r2SCAN gives monoclinic Ti3PbO7 in P21/m a shear modulus G of 73.3 GPa, a modulus of elasticity of 189 GPa, a ν of 0.29, a crystal density of 5.74 g/cm³, a modulus of hydrostatic compression of 147 GPa and a universal anisotropy index A^U of 0.36. Experiment gives it a density of 5790 kg/m³, or 5.79 g/cm³ (monoclinic).
r2SCAN predicts that rhombohedral Zn4Au2Cu in R-3m has a shear modulus G of 15.3 GPa, a modulus of elasticity of 43.8 GPa, a ν of 0.44, a crystal density of 10.8 g/cm³, a modulus of hydrostatic compression of 114 GPa and a universal anisotropy index A^U of 4.7.
r2SCAN predicts that BaAl3Ge in I4mm has a shear modulus G of 30.2 GPa, a modulus of elasticity of 76.6 GPa, a ν of 0.27, a crystal density of 4.19 g/cm³, a modulus of hydrostatic compression of 54.3 GPa and a universal anisotropy index A^U of 1.6.
r2SCAN+rVV10 gives BiSbTe in Pnma a shear modulus G of 18.4 GPa, a modulus of elasticity of 45.5 GPa, a ν of 0.23, a crystal density of 7.67 g/cm³, a modulus of hydrostatic compression of 26.5 GPa and a universal anisotropy index A^U of 0.76.
r2SCAN gives hexagonal InPdLa in P-62m a shear modulus G of 23.9 GPa, a modulus of elasticity of 65.1 GPa, a ν of 0.36, a crystal density of 8.23 g/cm³, a modulus of hydrostatic compression of 79.7 GPa and a universal anisotropy index A^U of 1.4.
r2SCAN gives monoclinic ReNa5O6 in C2/m a shear modulus G of 45.4 GPa, a modulus of elasticity of 110 GPa, a ν of 0.22, a crystal density of 4.65 g/cm³, a modulus of hydrostatic compression of 64.7 GPa and a universal anisotropy index A^U of 0.38.
r2SCAN predicts that tetragonal ZnZr12Mg3 in P4/mmm has a shear modulus G of 43.1 GPa, a modulus of elasticity of 110 GPa, a ν of 0.28, a crystal density of 5.82 g/cm³, a modulus of hydrostatic compression of 83.3 GPa and a universal anisotropy index A^U of 0.26.
r2SCAN gives orthorhombic Co2MoNb3 in Fmm2 a shear modulus G of 79.5 GPa, a modulus of elasticity of 213 GPa, a ν of 0.34, a crystal density of 9.10 g/cm³, a modulus of hydrostatic compression of 226 GPa and a universal anisotropy index A^U of 0.29.
r2SCAN gives SrCaGa2Si2 in P63/mmc a shear modulus G of 43.9 GPa, a modulus of elasticity of 105 GPa, a ν of 0.19, a crystal density of 3.95 g/cm³, a modulus of hydrostatic compression of 52.9 GPa and a universal anisotropy index A^U of 0.43.
r2SCAN predicts that orthorhombic PdSr2BaO5 in Immm has a shear modulus G of 60.2 GPa, a modulus of elasticity of 153 GPa, a ν of 0.27, a crystal density of 6.03 g/cm³, a modulus of hydrostatic compression of 111 GPa and a universal anisotropy index A^U of 0.88.
r2SCAN gives monoclinic Pt5Te4 in P21/c a shear modulus G of 40.8 GPa, a modulus of elasticity of 110 GPa, a ν of 0.35, a crystal density of 12.5 g/cm³, a modulus of hydrostatic compression of 124 GPa and a universal anisotropy index A^U of 1.1.
r2SCAN gives monoclinic TiSc5As6 in C2/m a shear modulus G of 64.3 GPa, a modulus of elasticity of 158 GPa, a ν of 0.23, a crystal density of 5.03 g/cm³, a modulus of hydrostatic compression of 97.1 GPa and a universal anisotropy index A^U of 0.43.
r2SCAN gives ScAg3Zn2 in P63/mmc a shear modulus G of 29.7 GPa, a modulus of elasticity of 80.6 GPa, a ν of 0.36, a crystal density of 8.05 g/cm³, a modulus of hydrostatic compression of 91.5 GPa and a universal anisotropy index A^U of 0.23.
r2SCAN predicts that rhombohedral RbScSe2O7 in R-3m has a shear modulus G of 17.8 GPa, a modulus of elasticity of 45.3 GPa, a ν of 0.27, a crystal density of 3.62 g/cm³, a modulus of hydrostatic compression of 20.9 GPa and a universal anisotropy index A^U of 6.1.
r2SCAN predicts that AgTi2(PO4)3 in R-3c has a shear modulus G of 57.6 GPa, a modulus of elasticity of 152 GPa, a ν of 0.32, a crystal density of 3.49 g/cm³, a modulus of hydrostatic compression of 139 GPa and a universal anisotropy index A^U of 0.19.
r2SCAN predicts that tetragonal InRuZrSc in P4mm has a shear modulus G of 63.0 GPa, a modulus of elasticity of 160 GPa, a ν of 0.27, a crystal density of 7.49 g/cm³, a modulus of hydrostatic compression of 114 GPa and a universal anisotropy index A^U of 0.58.
r2SCAN+U gives monoclinic Nb2MnO6 in C2/m a shear modulus G of 49.7 GPa, a modulus of elasticity of 130 GPa, a ν of 0.31, a crystal density of 4.88 g/cm³, a modulus of hydrostatic compression of 113 GPa and a universal anisotropy index A^U of 0.74. In experiments on Nb2MnO6 (columbite, Pbcn), the density is 5.26 g/cm³ (pycnometry).
r2SCAN gives LaY(AsO4)2 in I-4 a shear modulus G of 60.6 GPa, a modulus of elasticity of 160 GPa, a ν of 0.32, a crystal density of 5.60 g/cm³, a modulus of hydrostatic compression of 146 GPa and a universal anisotropy index A^U of 0.45.
r2SCAN+rVV10 gives orthorhombic ZnCa2Sb2 in Cmc21 a shear modulus G of 24.8 GPa, a modulus of elasticity of 61.6 GPa, a ν of 0.24, a crystal density of 4.66 g/cm³, a modulus of hydrostatic compression of 35.3 GPa and a universal anisotropy index A^U of 1.5.
r2SCAN+rVV10 gives Tl10Hg3Cl16 in I4/m a shear modulus G of 7.7 GPa, a modulus of elasticity of 20.9 GPa, a ν of 0.35, a crystal density of 6.53 g/cm³, a modulus of hydrostatic compression of 22.6 GPa and a universal anisotropy index A^U of 0.17.
r2SCAN+U gives monoclinic VInSbO6 in C2/c a shear modulus G of 80.5 GPa, a modulus of elasticity of 209 GPa, a ν of 0.30, a crystal density of 6.13 g/cm³, a modulus of hydrostatic compression of 167 GPa and a universal anisotropy index A^U of 0.23.
r2SCAN gives TiV2S4 in C2/m a shear modulus G of 51.4 GPa, a modulus of elasticity of 129 GPa, a ν of 0.25, a crystal density of 3.86 g/cm³, a modulus of hydrostatic compression of 84.4 GPa and a universal anisotropy index A^U of 0.64.
r2SCAN predicts that hexagonal Mo2Tl3LiO8 in P63mc has a shear modulus G of 9.3 GPa, a modulus of elasticity of 25.6 GPa, a ν of 0.38, a crystal density of 6.33 g/cm³, a modulus of hydrostatic compression of 34.9 GPa and a universal anisotropy index A^U of 1.8.
r2SCAN+rVV10 gives tetragonal C24H20BRb in I-42m a shear modulus G of 4.8 GPa, a modulus of elasticity of 12.5 GPa, a ν of 0.30, a crystal density of 1.39 g/cm³, a modulus of hydrostatic compression of 10.0 GPa and a universal anisotropy index A^U of 1.1.